At the PBE+D4 level, Hg$_2$TeO$_3$ (space group Pma2) shows a mean electron mass of 0.69 electron masses.